Computed values

compound  symmetry  case  theory  result
ordered SrSi0.5Ge0.5H6  R-3m  -1.2% biaxial strain in the (0001) plane  r2SCAN  atomic volume 10 Å³/atom
intermetallic Mn2Co3Al  Cmmm  +1% uniaxial strain along [001], other dimensions held  PBEsol  magnetization M 1.3 Bohr magnetons per atom